At the LAK level, RbCdInIBr5 [P1] shows a calculated bandgap of 3.11 eV.

At the DFT (PBEsol) level, RbAuSeS2(010) surface [#15] (12.4 Å thick film) shows a calculated bandgap of 1.61 eV.

According to HISS, RuIrO4 [#109] has a calculated bandgap of 0.00 eV.

According to HSE06 hybrid DFT, CaMg2AsSb(11-20) surface [#156] (13.5 Å thick film) has a calculated bandgap of 1.68 eV.

According to r2SCAN meta-GGA, the (101) surface of SrCo2Sb2 [I4/mmm] (8.0 Å film) has a calculated bandgap of 0.00 eV.

At the r2SCAN50 level, ordered Ba0.5Sr0.5ZrAs2O8 [#12] shows a calculated bandgap of 9.26 eV.

According to HISS, Ba2CaTaO6(010) surface [#12] (11.9 Å thick film) has a calculated bandgap of 0.00 eV.

According to N12-SX, the (100) surface of NaBaAgSnSe4 [I-4] (14.8 Å film) has a calculated bandgap of 2.08 eV.

According to DFT (PBEsol), MgRhCuSn [#216] has a calculated bandgap of 0.00 eV.

At the HSE12s level, RhNi3Ag2 [#1] shows a calculated bandgap of 0.00 eV.

At the TASK level, Nb3ReSe8 [#8] shows a calculated bandgap of 0.00 eV.

At the HSE06 hybrid DFT level, AlB5N6(100) surface [#5] (7.9 Å thick film) shows a calculated bandgap of 3.49 eV.

According to HISS+SOC, Ba2Ga3Ge [#191] has a calculated bandgap of 0.00 eV.

According to DFT (PBEsol), SrAu3Si2(100) surface [#12] (7.3 Å thick film) has a calculated bandgap of 0.00 eV.

According to r2SCAN-L, the (11-20) surface of Na4AgI5 [R-3m] (4.5 Å film) has a calculated bandgap of 3.25 eV.

At the DFT-LDA level, a 2D form of GeBiTe3 [#11] (layer count 1) shows a calculated bandgap of 0.00 eV.

According to r2SCAN meta-GGA, Zr2GaC(11-20) surface [#166] (9.9 Å thick film) has a calculated bandgap of 0.00 eV.

According to HSE06 hybrid DFT, Ni2Zr3Ge4 [#12] has a calculated bandgap of 0.00 eV.

According to HSE06 hybrid DFT, Fr3IrF6(110) surface [#225] (10.2 Å thick film) has a calculated bandgap of 2.83 eV.

According to HSEsol, ordered Mg0.2Zn0.8S0.8Se0.2(100) surface [#44] (5.8 Å thick film) has a calculated bandgap of 3.09 eV.

At the HSE12 level, InScTl2Se4 [#10] shows a calculated bandgap of 0.16 eV.

At the PBEsol+DMFT level, a (10-10) film of LaScPd2Ga2 (about 12 Å thick) shows a calculated bandgap of 0.00 eV.

According to HSE12s, CsO(110) surface [#64] (8.0 Å thick film) has a calculated bandgap of 1.99 eV.

At the r2SCAN+rVV10 level, NiHfAs2(100) surface [#129] (7.6 Å thick film) shows a calculated bandgap of 0.00 eV.

According to HSE06 hybrid DFT, a thin film exposing the (100) face of YbCuSb2 (≈13-Å-thick layer) has a calculated bandgap of 0.00 eV.

According to HSE12, Cd2ZnWO6 [P21/c] has a calculated bandgap of 4.44 eV.

At the HSE06 hybrid DFT level, PbCdSn2Te4(010) surface [#12] (8.8 Å thick film) shows a calculated bandgap of 0.90 eV.

According to HSE06 hybrid DFT, MgNi [P63/mmc] has a calculated bandgap of 0.00 eV.

According to HSEsol, VGeSb [#129] has a calculated bandgap of 0.00 eV.

At the r2SCAN meta-GGA level, MgPtPd4(010) surface [#65] (5.8 Å thick film) shows a calculated bandgap of 0.00 eV.

At the r2SCAN meta-GGA level, VTaGe [#189] shows a calculated bandgap of 0.00 eV.

At the DFT (PBEsol) level, the (010) surface of Cr5MnRh6 [Cmmm] (5.6 Å film) (remark: not the ground state; doubtful) shows a calculated bandgap of 0.00 eV.